First-principles data

Formula; Symmetry; Method; Relative energy vs. the Pmm2 ordering with 35% heteroatomic pairs [meV atom⁻¹]
triclinic Sn3ZnO4; P-1; LDA; -11.14